First-principles data

crystal, space group, system, experiment, method, remark, result
LaLuO₃, P3m1, "(112̄0)-oriented surface, 5.6 Å film", -, PBE+D3, -, IP 4.0 eV
Se₅S, P1, "Sb_Se defect (site 2 of 5), 10% Sb", -, rev-vdW-DF2, doubtful, unit-cell parameter a 4.079 Å
2H-WTe₂, P6₃/mmc, "nanosheet, 3 layers", -, rev-vdW-DF2, -, EA 3.9 eV
CdHgTe₂, Cm, -, -, Stillinger-Weber (force field), -, shear modulus (VRH average) 17.04 GPa; modulus of elasticity (Hill average) 45.09 GPa; Voigt-Reuss-Hill Poisson ratio ν_VRH 0.323; longitudinal wave velocity of the polycrystalline aggregate 3.058 km/s; S-wave velocity of the polycrystalline material 1.563 km/s; Debye temperature from elastic constants 161.2 K
C, Fd3̄m, -, smallest direct gap = 7.3 eV (diamond), hybrid DFT (HSE06), -, theoretical lowest direct band-gap energy E_dir 7.033 eV
LiCuClBr, P3m1, "(112̄0)-oriented surface, 7.8 Å film", -, WC, -, IP 4.7 eV
Mg₄Zn₂S₃Te₃, Cm, -, -, DFT-PBEsol, doubtful, ⟨ε∞⟩ 5.792; static refractive index n(0) averaged over directions 2.407
GeSi₄C, Imm2, "neutral Si_Ge defect, 30-atom cell, from the pure elements", -, DFT (r2SCAN), doubtful: it includes the strain energy of another functional's geometry, E_f -0.4 eV
Mg₂AsH, P4/mmm, "Se_As defect, 1 in 8", -, DFT-PBE, -, D(E) averaged from about 0.4 eV below to about 0.4 eV above EF 0.066 states/eV per atom
TaW₂MoN₄, P3m1, -, -, DFT-PBE, -, unit-cell parameter a 2.869 Å; unit-cell parameter c 11.63 Å; theoretical density 14.03 g/cm³; ⟨dNN⟩ 2.176 Å; shortest interatomic distance 2.152 Å
Al2AsSb, Cm, "Ge substituting for Al (site 5 of 6), 8.33% Ge", -, DFT-PBE, -, theoretical highest occupied to lowest unoccupied eigenvalue gap 0.000 eV
Sc₄AlGaN₆, Cmmm, -, -, DFT-PBE, doubtful: it includes the strain energy of another functional's geometry, energy relative to the composition-weighted average of Sc₂GaN₃ and Sc₂AlN₃ in their I4/mmm forms 1.864 meV atom⁻¹
Cd2SSe, P-4m2, -, -, DFT (LDA), -, V/N 26 Å³ per atom
Cd₃Hg₂S₄Se, R3m, "(112̄0)-oriented surface, 8.5 Å film", -, Stillinger-Weber (force field), -, surface energy per unit area 0.8 J m-2
Co2ZrSi2, I4/mmm, "(100) surface, 3.7 Å film", -, DFT-PBEsol, -, WF 4.7 eV
YPtBi, R3m, "neutral Pt_Y defect, under -1.5% of biaxial strain in the (111) plane, 24-atom cell", -, DFT-PBEsol, -, "avg. 1NN radial relaxation around the defect (+ outward, − inward) -0.070 Å; largest displacement magnitude among host-lattice atoms 0.133 Å"
ZrTiSi₄, P2₁/m, "(010)-oriented surface, 7.3 Å film", -, DFT-PBEsol, -, theoretical band gap 0.0 eV
rutile-type ZrO₂, -, "(100)-oriented surface, 7.4 Å film", ZrO2 (phase not stated): electron affinity = 2.4 eV, HSE06@PBE, -, EA 3.2 eV
Sc3InN4, Cmmm, -, -, DFT-PBE, -, ΔHf -1.3 eV/atom
InAlGa₂As₄, P4̄2m, -, -, DFT-PBE, -, theoretical density 4.812 g/cm³; ⟨dNN⟩ 2.516 Å; unit-cell parameter a 5.849 Å; unit-cell parameter c 5.860 Å; Ga–neighbour distance averaged over the 4 closest atoms 2.507 Å; Al–neighbour distance averaged over the 4 closest atoms 2.496 Å
thortveitite (Sc2Si2O7), C2/m, "Mg substituting for Sc, 25% Mg", -, DFT-PBEsol, -, M_tot per cell 0.999 μ_B; largest on-site spin moment 0.151 μ_B
2H-WS2, P63/mmc, "neutral W vacancy, 24-atom cell, W-rich", -, optB88-vdW, doubtful: it includes the strain energy of another functional's geometry, E_f 6.1 eV
M-type LuTaO4, C2/c, "(010) surface, 5.4 Å film", -, HSE06@PBE, -, theoretical band gap 5.7 eV
4H-SnS₂, P6₃mc, "nanosheet, 2 layers", SnS2 (P-3m1): electron affinity = 4.24 eV, PBE+D3(BJ), -, EA 5.3 eV